First-principles data

BEEF-vdW on rescaled rev-vdW-DF2 geometries predicts that Ru(10-11) with one Ru atom 4.4 Å below the surface replaced by Mo (remark: the same calculation in rev-vdW-DF2 missed its lab check on pure metals) has a reaction energy ΔE for host + Mo(s) → Mo-substituted host + Ru(s) of -0.28 eV.
r²SCAN predicts that ZrRuSi (P-62m) (r2SCAN structure) has a Sharvin conductance per unit area through the (0001) plane of 0.807 ×10¹⁵ S/m², a Sharvin conductance per unit area through the (10-10) plane of 0.225 ×10¹⁵ S/m², a Sharvin conductance per unit area through the (11-20) plane of 0.223 ×10¹⁵ S/m² and a Sharvin conductance per unit area through the (10-11) plane of 0.711 ×10¹⁵ S/m².
PBEsol ΔSCF on HSE06 geometries gives an In atom (bonded to 3 O at 2.17 to 2.35 Å and 2 P at 2.54 to 2.55 Å; 0.6 Å into the InP from the interface) in a stack of HfO<sub>2</sub> on the In-terminated (001) face of InP (remark: atoms' shifts narrowly missed their lab check; one small model of the interface) an In 3d binding energy shift relative to the average inside the InP layer of -0.07 eV, an initial-state contribution to the In 3d core-level shift relative to the mean line inside the InP of -0.43 eV and a screening contribution to the In 3d binding energy shift relative to the average in the InP interior of 0.36 eV.
HSE06 on r²SCAN geometries predicts that a Ga atom (neighbours O at 1.96, 2.02, 2.04, 2.06 and 2.23 Å; H at 1.61 Å; nearest metal Ga at 2.99 Å; 1.61 Å from the defect) at interstitial H (charge -1; as H on metal; nearest metals Ga at 1.6 Å, Ga at 2.6 Å, Ga at 3.1 Å, Ga at 3.2 Å and Ga at 3.3 Å) in a-In-Ga-O (cation ratio In:Ga = 1:5) (remark: such values missed their lab check; a learned potential made the glass; usually not the lowest form at this charge) has a ⁷¹Ga QCC (C_Q) of -15.4 MHz and a η (EFG) of 0.25.
r²SCAN predicts that H interstitial (H_i) near the interface, nitrided SiO<sub>2</sub> on 4H-SiC polar faces (4.9 Å into the 4H-SiC from interface 1, the Si face, (0001), of 4H-SiC against nitrided SiO2, bonded to 1 C + 1 Si at charge +1, bonded to 4 Si at charge -1, Fermi level at the VBM of 4H-SiC, against H2 molecules) (remark: one site in one model; not checked against measurements) has an E^f (q = +1) of 1.01 eV and an E^f (q = 0) of 2.95 eV.
r²SCAN+rVV10 gives the reaction Ru(dmbd)(CO)3 → Ru(dmbd)(CO)2* + CO (Ru(dmbd)(CO)3 = tricarbonyl(2,3-dimethylbutadiene)ruthenium) on methylated amorphous SiO<sub>2</sub> with 2.8 Si-CH<sub>3</sub>/nm² and 1.4 OH/nm² (model of SiOCH) (1.45 nm² cell) (remark: this method missed its lab check on barriers; one patch of a glass that a learned potential made; the slab may have a lower form) a reaction barrier from the adsorbed state of 1.62 eV and an apparent activation energy relative to the separated reactants of 0.94 eV.
r²SCAN+rVV10 predicts that Ag lattice-matched in-plane to an Ta(110) substrate (2 monolayers) has a WF of 4.09 eV, a shortest adlayer–Ta(substrate) interatomic distance, first adlayer of 2.86 Å, a q<sub>Bader</sub> per atom (first layer) of -0.27 e, an absolute value of the Hirshfeld-projected spin moment per atom, top layer of 0.00 μB and a d-band center of the top layer relative to the Fermi level of -4.40 eV.
optB88-vdW//rev-vdW-DF2 predicts that CH<sub>3</sub>/Ir(111) (1.03 nm² cell) has an average adsorption energy per adsorbate at a coverage of 10.7 nm⁻² (negative if bound) of -1.68 eV.
HSE06 + Boltzmann transport with a constant mean free path predicts that Nb<sub>5</sub>Se<sub>4</sub> (I4/m, #87) (r2SCAN structure) (remark: the same calculation in r2SCAN missed its lab check) has an ordinary Hall coefficient R<sub>0</sub> at 295 K in a weak field parallel to a (negative for electron-like carriers) of -0.075 ×10⁻¹⁰ m³/C, a weak-field ordinary Hall constant at 295 K for a c-axis field (positive if hole-like) of -7.30 ×10⁻¹⁰ m³/C and an ordinary Hall coefficient R<sub>0</sub> in the weak-field limit at 295 K, averaged over directions (negative for electron-like carriers) of -2.48 ×10⁻¹⁰ m³/C.
r²SCAN+rVV10 gives a 5-layer stack of WS2 in AbA CaC BcB AbA BaB stacking (sites lettered from the bottom, anions in capitals) (remark: not checked against measurements) a conduction band edge at a fraction 0.53 of the path from Γ to K with respect to the vacuum level above the slab of -4.034 eV, a contribution of layer 1 from the bottom to the conduction band minimum of 1 %, a contribution of layer 2 from the bottom to the conduction band minimum of 7 %, a contribution of layer 3 from the bottom to the conduction band minimum of 23 %, a contribution of layer 4 from the bottom to the conduction band minimum of 44 % and a contribution of layer 5 from the bottom to the conduction band minimum of 24 %.
RPBE on r²SCAN+rVV10 geometries predicts that (001)-oriented polar orthorhombic Hf<sub>0.5</sub>Zr<sub>0.5</sub>O<sub>2</sub> (space group Pca2_1) between short-circuited zirconium-terminated ZrB<sub>2</sub>(0001) electrodes (8 cation planes thick, ordered alloy, AlB2-type ZrB2 strained to fit the film, abrupt single-domain model, polarization counted from cubic fluorite) (remark: not checked against measurements; the film became distorted at an interface) has an out-of-plane electric field E<sub>film</sub> (negative if opposed to the polarization P) of -2.1 MV/cm.
ωB97M-V/C-PCM//B3LYP-D4 predicts that OH⁻-mediated Si–Si scission of SiH<sub>2</sub>(OH)-Si(SiH<sub>3</sub>)(GeH<sub>3</sub>)<sub>2</sub> (a cluster representing SiGe) in aqueous medium (3 further explicit waters, etchant at 1 mol/L, direct path with no adduct) (remark: this method missed its lab check) has a G<sub>rel</sub> of the reactant complex (RC) at 25 °C, with the infinitely separated reactants set to zero of -11.5 kJ/mol, a relative Gibbs free energy of transition state 1 at 25 °C (Si–O bond making, Si–Si bond breaking and H transfer, separated reactants = 0) of 52.0 kJ/mol, an intermediate free energy referenced to the free reactants (bond broken, entering group bonded to the centre, 25 °C) of -52.6 kJ/mol, a TS2 free energy referenced to the free reactants (H-transfer step, T = 25 °C) of -25.5 kJ/mol and a Gibbs free energy of the product complex relative to the separated reactants at 25 °C of -89.9 kJ/mol.